Computed values

tetragonal V4Ru3Co [P4/mmm]
functional: PBEsol+DMFT
maximum dynamically screened moment of a d shell in the paramagnetic state: 0.854 μ_B
maximum instantaneous local moment of a d shell: 1.919 μ_B
mass enhancement m*/m: 1.812

TiTaC2 [P-3m1], (10-10) surface, 8.9 Å film
functional: r²SCAN
mean distance to the closest neighbouring atom: 2.070 Å
extent of the slab's atomic coordinates along the surface normal: 7.790 Å
minimum interatomic distance: 1.991 Å

paratellurite (tellurium dioxide), Mo_Te defect, 25% Mo
functional: HSE
remark: doubtful: differences from other cells or methods may come from unequal k-meshes, smearings or other settings
highest spin moment of any atom: 1.209 μ_B

orthorhombic ScZr5Rh6 [Cmmm], (010) face, 6.9 Å film
functional: GGA-PBEsol
surface energy σ: 1.69 J/m²